First-principles data

PBEsol gives HfFeGe in P-62m a cell volume per atom of 14.7 Å³/atom. PBEsol+D3 predicts that AlBiO3 in R-3 (-1.2% biaxial strain in the (0001) plane) (remark: doubtful: it relaxed to a cell whose proportions differ from the given one's by over 8%) has a cell volume per atom of 13.2 Å³/atom.